{"formula": "tetragonal CaIn₂Te₄", "sg": "I422", "case": "biaxially strained by -1.5% in the (001) plane", "xc": "PBEsol", "theoretical direct band gap [eV]": 0.838}